Simulation summary

formula  symmetry  theory  electric field gradient V_zz at Ir [×10²¹ V/m²]  EFG asymmetry parameter η at the Ir site  unsigned quadrupole coupling constant (QCC) of Ir [MHz]  highest-frequency Ir NQR line [MHz]
Y3Ir2Ge4  C2/m  DFT-r2SCAN  13.4  0.55  265  139